Calculated properties

At the optB86b-vdW level, a (0001) film of Ti3W4 (about 13 Å thick ({111} on the underlying cubic axes)) shows a vacuum work function of 4.75 eV.
At the r2SCAN meta-GGA level, a (010) film of Ni2GaP (about 8 Å thick (on the ordered crystal's own axes), with Sb for the outermost P) shows a vacuum work function of 4.67 eV.